Computed values

We ran r²SCAN+rVV10 shifted to the HSE06 gap on Cl6 K1 Li2 Y1 in R3, no. 146 and found that its zero-frequency electronic refractive index is 1.69, its high-frequency relative permittivity is 2.86, its real refractive index (589 nm) is 1.71, its zero-frequency electronic birefringence Δn(0) is 0.007, its Δn at 589 nm is 0.007 and its Vd is 45. When Co9 La1 Y2 in R-3m, no. 166 is calculated with r²SCAN, the calculated bandgap is 0.00 eV. We ran r²SCAN+rVV10 shifted to the HSE06 gap on S1 Sb2 Sn2 Te4 in P-3m1, no. 164 and found that its zero-frequency electronic refractive index is 6.03, its high-frequency relative permittivity is 36.3, its real refractive index (589 nm) is 5.15, its zero-frequency electronic birefringence Δn(0) is 0.309, its Δn at 589 nm is 0.951 and its absorption threshold for vertical transitions at α = 1 μm⁻¹ is 0.64 eV. When Cs1 O8 S2 V1 in R-3, no. 148 is calculated with r²SCAN+U shifted to the HSE06 gap, the absorption threshold for vertical transitions at α = 1 μm⁻¹ is 3.50 eV, the calculated onset–gap separation (E_onset − E_gap) is 0.22 eV, the absorption threshold for vertical transitions at α = 10 μm⁻¹ is 5.03 eV, the optical absorption coefficient for vertical transitions at a wavelength of 589 nm is 0.00 per μm and the photovoltaic efficiency limit of a 0.5 μm film from direct optical transitions is 0.9 %. We ran r²SCAN on Ba2PrRuO6 in C2/m and found that its hole effective mass perpendicular to the bc plane is 2.5 m_e, its hole effective mass along the c axis is 5.1 m_e and its b-axis hole mass mh,b is 5.1 m_e. When Au1 Mg1 Pd1 Zn1 in F-43m, no. 216 is calculated with r²SCAN, the DOS(EF) (with SOC) is 0.31 per eV per atom. We ran r²SCAN on As2 Au1 Sm1 in Pnma, no. 62 and found that its ħω_p is 2.36 eV, its square root of the mean-square Fermi velocity is 6.47 ×10⁵ m/s, its ρ·λ is 60.7 ×10⁻¹⁶ Ω m², its smallest principal plasma frequency is 1.09 eV, its maximum Drude plasma frequency is 3.30 eV and its best-axis ρλ is 33.2 ×10⁻¹⁶ Ω m². When Dy1 Se2 Tl1 in R-3m, no. 166 is calculated with r²SCAN+rVV10, the shortest Dy–Se bond length is 2.86 Å and the shortest Tl–Se bond length is 3.29 Å. When Be1 Mg1 Te2 in Pmn2_1, no. 31 is calculated with r²SCAN+rVV10, the stiffness coefficient c11 is 78.7 GPa, the stiffness coefficient c12 is 21.5 GPa, the stiffness coefficient c13 is 32.0 GPa, the stiffness coefficient c22 is 89.0 GPa, the stiffness coefficient c23 is 42.7 GPa and the stiffness coefficient c33 is 68.2 GPa. We ran r²SCAN+rVV10 on Na1 Rb2 Se4 V1 in Fddd, no. 70 and found that its electron effective mass for density of states calculations is 2.8 m_e, its effective density of states in the conduction band at 300 K is 1.1e+20 cm^-3, its energy separation to the next conduction band is 0.02 eV, its hole effective mass mp* is 2.5 m_e, its hole DOS mass mdh is 3.8 m_e and its effective valence band density of states (300 K) is 1.9e+20 cm^-3. When Sr2ZrRh4Sb3 in P-4m2 is calculated with r²SCAN, the rigidity modulus is 35.8 GPa, the Young modulus is 96.8 GPa, the Poisson's ratio ν is 0.35, the theoretical density is 7.92 g/cm³, the bulk modulus −V(∂P/∂V) is 107 GPa and the universal anisotropic index is 0.24. When Nb1 O4 V1 in C222_1, no. 20 is calculated with r²SCAN+U, the electron effective mass for density of states calculations is 1.5 m_e, the effective density of states in the conduction band at 300 K is 4.4e+19 cm^-3, the energy separation to the next conduction band of the same spin is 0.00 eV, the separation between Ec↑ and Ec↓ is 0.05 eV, the hole effective mass mp* is 1.3 m_e and the hole DOS mass mdh is 1.0 m_e.